DFT results

barium lead niobium oxide Ba3Pb2Nb4O15 in P3m1; MACE-MPA-0 (machine-learned potential); ΔEf: -2.67 eV atom⁻¹
HgSe (mercury selenide) in Pmmn, (0 0 1) facet, 12.8 Å thick layer; PET-OMAD-S (machine-learned potential); surface energy per unit area: 0.27 J/m2